Na₂In₂ZrS₆ (C2/m); HSE06 hybrid DFT; computed energy band gap 2.19 eV